Calculated properties

Task: estimate the result of a mean-field microkinetic model on optB88-vdW//rev-vdW-DF2 (worse than guessing on published processes) for the W((CH₃)₃CN)2(N(CH₃)₂)2/N₂H₄ thermal ALD process for W on W(110) (doses: 10 Pa for 2 s then 100 Pa for 10 s, with 5 s purges) (remark: this model missed its lab check; the model has no sink for the precursor's carbon, so any that stays limits growth; saturation is unsure, as dense layers rebuild the surface; no growth of W, with solid WC favoured; that may be false, as this functional puts deposition too far uphill).
Answer: net growth per cycle (GPC) of W at 300 °C 0.00 atoms/nm² and net growth per cycle (GPC) of W at 400 °C 0.017 atoms/nm²